Calculated properties

When Bi2SeS2 [Pnma] is calculated with HSE06 hybrid DFT, the calculated band gap is 1.89 eV.
We ran r²SCAN+rVV10 on BaSr15O16 [Im-3m] and found that its calculated band gap is 3.48 eV.
When ZrBr [R-3m] (NSP calculation) is calculated with r2SCAN meta-GGA, the calculated band gap is 0.00 eV.
We ran HSE06 hybrid DFT on MgP2 [Pna2_1] and found that its calculated band gap is 2.05 eV.
We ran HSE06 hybrid DFT on Ag2BeSiS4 [I-4] and found that its calculated band gap is 3.38 eV.
We ran HSE06 hybrid DFT on KLiF2 [C2/c] and found that its calculated band gap is 8.78 eV.
When Ca3PbSe4 [R-3m] is calculated with HSE06 hybrid DFT, the calculated band gap is 2.51 eV.
We ran HSE06 hybrid DFT on Nb3N2 [R-3c] and found that its calculated band gap is 0.00 eV.
When Ga3O3(AsO4) [R3m] is calculated with r²SCANh, the calculated band gap is 4.47 eV.
When Hf2TiO6 [P2_1/c] is calculated with HSE06 hybrid DFT, the calculated band gap is 4.37 eV.
We ran r²SCAN+U on Mg3CrV16O36 [P1] and found that its calculated band gap is 0.98 eV.
We ran r²SCAN+rVV10 on Ba3CdO [I4/mcm] and found that its calculated band gap is 0.00 eV.
When Sr3Ga2As4 [C2/c] is calculated with G0W0 with spin-orbit coupling, the calculated band gap is 1.60 eV.
When Y2ZnS4 [Fd-3m] is calculated with r2SCAN meta-GGA, the calculated band gap is 1.10 eV.
When Cu3Ir3S8 [R-3m] is calculated with HSE06 hybrid DFT, the calculated band gap is 0.00 eV.
We ran B3LYP on LiBa7W8O32 [I-4] and found that its calculated band gap is 0.00 eV.